DFT results

intergranular diffusion of Si along the Σ5 (210)[001] symmetrical tilt boundary in fcc Rh
functional: RPBE
remark: the same calculation in r2SCAN missed its lab check
ΔE for moving the solute from its most stable bulk Rh site to the segregation site (negative = downhill): -0.88 eV